Computed values

* Sr2CoGaO5 [Cc]: r²SCAN+U largest local moment 2.84 μB, magnetization 0.00 T
* CuFe(CO3)2 [P21/c]: r²SCAN+U+rVV10 crystal density 4.21 g/cm^3, decomposition energy (negative if stable) 0 meV per atom
* LaCr2Si2 [I4/mmm]: DFT (r2SCAN) bulk modulus 91 GPa
* Na3BO3 [P21/c], ion: Na, by: vacancy, directions: 1: a search for hops corrected in HSE06 (with a learned potential, which alone relaxed some or all structures) activation energy for sodium migration by the vacancy mechanism along the most favourable path, calculated with HSE06 0.60 eV